FeMo5 [#12] by DFT-LDA → computed E_g 0.0 eV
ordered Ta0.5Nb0.5Pd3 [#187], biaxially strained by +2% in the (11-20) plane, cell otherwise fixed by r2SCAN+SOC → computed E_g 0.0 eV
HfSc2Cu [P4/mmm] by hybrid DFT (HSE06) → computed E_g 0.0 eV
N-niobia, (001) in-plane biaxial strain of -3.6% by M08-SO → computed E_g 6.6 eV [lab value: Nb2O5 (phase not stated): band gap 3.4 eV (n-type)]
Na2Li2IrO4 [C2/m] by DFT-LDA → computed E_g 0.0 eV
C5H4O3 [#14], P = 4 GPa by DD-PBE0 → computed E_g 5.8 eV
HfNi4S4 [#121] by HSE12 → computed E_g 0.0 eV
ordered Mg0.5Cd0.5Te [#123] by DFT-LDA → computed E_g 0.0 eV
Ni2PtRu6 [#164], P = 1.5 GPa by HISS → computed E_g 0.0 eV
AsFS3 [#7] by r2SCANh → computed E_g 2.5 eV
TlSe-type In0.5Ga0.5Se [#140], initially I4/mcm by SCAN (remark: doubtful: so small a gap may close between the k-points) → computed E_g 0.0 eV
Ba2IrO6Sc [#225] by DFT (r2SCAN) → computed E_g 0.0 eV
CdPb4S2Se3 [#160], P = 2 GPa by hybrid DFT (HSE06) (remark: doubtful) → computed E_g 0.8 eV
Ag2O4PbSi [#82] by DFT (PBEsol) → computed E_g 1.4 eV
InLa4Mg3Zn4 [#6], in the unit cell of La4Zn4Al3In by HISS → computed E_g 0.0 eV
MoPt2S8V [#3], in the unit cell of MoVPt2Se8 by r2SCAN+rVV10 (remark: doubtful: the gap is so narrow that the bands may be crossed or inverted) → computed E_g 0.1 eV
Hg2PbS2Se [#5] by B3LYP → computed E_g 2.2 eV
As3BiSe6 [#11], (001) in-plane biaxial strain of +0.75% by hybrid DFT (HSE06) → computed E_g 1.0 eV
RbBeSb [P63/mmc] by hybrid DFT (HSE06) → computed E_g 1.2 eV
C20H17ClN2O4 [#1], P = 3 GPa by HSE06+D3(BJ) → computed E_g 3.9 eV
Mn2NiSn [P4/mmm] by LAK → computed E_g 0.0 eV
BrN3Pb [#11], in the unit cell of PbN3Cl by LAK → computed E_g 3.3 eV
orthorhombic CsPbBr3 [Pnma], -2% uniaxial strain along [001] by hybrid DFT (HSE06) → computed E_g 3.7 eV
ordered Si0.75Ge0.25C [#8], Cm atomic arrangement with 38% mixed pairs by HSE12 → computed E_g 3.4 eV
Ni3PdTe8 [#12] by hybrid DFT (HSE06) → computed E_g 0.0 eV
CsKNa2Te2 [P21/m] by hybrid DFT (HSE06) → computed E_g 2.7 eV
Hf2Sn3Ti3Zr [#38] by hybrid DFT (HSE06) → computed E_g 0.0 eV
As2BrCa4I [#166] by MGGAC → computed E_g 2.2 eV
Hf2TiPd2Ni2P4 [Pm], at 8 GPa by hybrid DFT (HSE06) → computed E_g 0.0 eV
C2N2 [Pbca], +1% biaxial strain in the (001) plane by HSE06+D3 → computed E_g 6.3 eV
Ag2BeGeSe4 [#39] by HSE12s → computed E_g 0.0 eV
O7SrTi3 [#11], under uniaxial strain of -1% in the [100] direction by hybrid DFT (HSE06) → computed E_g 4.0 eV